| crystal | space group | case | theory | nearest-neighbour Pb–Si distance, charge state 0 [Å] | Pb displacement from the ideal lattice site, charge state 0 [Å] |
|---|---|---|---|---|---|
| GeSi3 | P-4m2 | Pb on Ge's site, an ordered alloy | DD-RSH-CAM | 2.58 | 0.00 |
| β-SiC | - | substitutional Pb on the C site | HSE06 | 2.29 | 0.00 |